Calculated properties

Crystal	Space group	Case	Theory	Remark	Result
gas-phase reaction MoO2F → MoOF + O	-	-	a collision-limit estimate on r²SCAN-D4//PBE0-D3(BJ) with Lindemann falloff	not checked against measurements	decadic logarithm of the maximum rate coefficient in s⁻¹ at 300 °C in 100 Pa of N2 -43.4
Nd-doped monoclinic HfO2 (P21/c) with Nd on 12.5% of cation sites and charge-compensating vacancies on 3.12% of O sites	-	zero stress, one Hf28Nd4O62 special quasirandom structure (SQS)	r²SCAN+rVV10	not checked against measurements	average high-frequency dielectric constant ε∞ 4.51
amorphous phase of In-Ga-Zn-O with 1:3:2 cation stoichiometry	-	O atom (bonded to 1 In and 2 Ga; 3.07 Å from the defect) at interstitial H (charge -1; as a hydroxyl; nearest metals Zn at 2.6 Å, Ga at 2.6 Å, Ga at 2.7 Å, In at 3.3 Å and In at 3.3 Å)	DFT-r2SCAN	not checked against measurements; a learned potential made the glass; metals trap two of the electrons, and in HSE06 such forms are almost never as stable as charge +1; without the cell's charged background, about 0.2 eV higher per unit of positive charge; with the core hole its sign may differ	initial-state ΔBE(O 1s) vs. the O mean in the defect-free film 0.06 eV; O 1s BE shift (initial state only, same atom, defective minus pristine) 0.23 eV
Ti–Au pair (neutral atoms, isolated)	-	for the lowest-energy unrestricted determinant found	scalar-relativistic r²SCAN	-	mean-square total spin ⟨S²⟩ at a distance of 1.3 Å 3.77; mean-square total spin ⟨S²⟩ at a distance of 1.4 Å 3.76; mean-square total spin ⟨S²⟩ at a distance of 1.5 Å 3.76; mean-square total spin ⟨S²⟩ at a distance of 1.6 Å 3.76; mean-square total spin ⟨S²⟩ at a distance of 1.8 Å 3.76; mean-square total spin ⟨S²⟩ at a distance of 2 Å 3.76
the gas-phase dissociation TaO(OH)2⁻ → Ta(OH)2 + O⁻	-	-	ωB97M-V//ωB97X-D3(BJ)	not checked against measurements; a ground state's spin is unsure	energy of dissociation at 0 K 7.32 eV
hydroxylated monoclinic ZrO2(-111), with 4.5 bridging OH per nm²	-	inhibitor layer of ethanol (bound by EtOH + OH* → C2H5O* + H2O), 1.33 nm² cell	optB88-vdW//r²SCAN+rVV10	r2SCAN+rVV10 missed its lab check on layers' densities and losses	maximum coverage before sites run out or added molecules gain over 0.8 eV less than the first 4.5 molecules per nm²
low-density a-InGaZnO4 model with ρ = 5.53 g·cm⁻³	-	O atom (bonded to 2 In and 1 Zn; 3.18 Å from the defect) at interstitial H (charge +1; as a hydroxyl; nearest metals In at 2.6 Å, Ga at 2.6 Å, In at 3.0 Å, Ga at 3.0 Å and Zn at 3.5 Å)	LAK on r²SCAN geometries	such values missed their lab check; a learned potential made the glass; includes a lasting rearrangement of the glass	¹⁷O quadrupolar coupling constant C_Q 5.24 MHz
4H-SiC	-	point defect Al_i	DFT-r2SCAN	-	nearest-neighbor Al-C distance (charge state +1) 1.84 Å
gaseous Me2O	-	name: dimethyl ether	binary-encounter-Bethe (BEB) theory on Hartree-Fock orbitals with an ωB97M-V threshold	not checked against measurements	Maxwellian electron-impact ionization rate coefficient at Te = 2 eV 1.1e-16 m³/s; Maxwellian electron-impact ionization rate coefficient at Te = 3 eV 9.7e-16 m³/s; Maxwellian electron-impact ionization rate coefficient at Te = 5 eV 7.2e-15 m³/s; Maxwellian electron-impact ionization rate coefficient at Te = 10 eV 4.3e-14 m³/s
β-Si3N4	-	point defect Ge_N, charge 0, spin 1/2, on the N site with 3 Si at a mean 1.73 Å, about C3h symmetry, nucleus: Si with 4 N at 1.71 to 1.74 Å, 3.98 Å from the atom with the most spin, mean of 6 alike	DD-PBE0 on HSE06 geometries	this charge is never the stable one	∫(ρ↑ − ρ↓) dV over the atom's Voronoi cell 0.001 electrons
SiO2	P3121	α-quartz structure, in hydrostatic tension	DFT-r2SCAN	-	interatomic distance of the most elongated Si-O neighbor pair at 0% average linear strain 1.617 Å; interatomic distance of the most elongated Si-O neighbor pair at 0.8% average linear strain 1.617 Å; interatomic distance of the most elongated Si-O neighbor pair at 2% average linear strain 1.617 Å; interatomic distance of the most elongated Si-O neighbor pair at 3% average linear strain 1.617 Å; interatomic distance of the most elongated Si-O neighbor pair at 3.5% average linear strain 1.617 Å; interatomic distance of the most elongated Si-O neighbor pair at 3.8% average linear strain 1.619 Å
gaseous ZrClI	-	name: chloroiodozirconium	binary-encounter-Bethe (BEB) theory on Hartree-Fock orbitals with an ωB97M-V threshold	not checked against measurements; its ionization threshold is unsure; Hartree-Fock's electronic state may differ from DFT's	electron-impact TICS at 8 eV 0.115 Å²; electron-impact TICS at 10 eV 0.495 Å²; electron-impact TICS at 12 eV 1.61 Å²; electron-impact TICS at 15 eV 4.07 Å²; electron-impact TICS at 20 eV 7.48 Å²; electron-impact TICS at 30 eV 11.1 Å²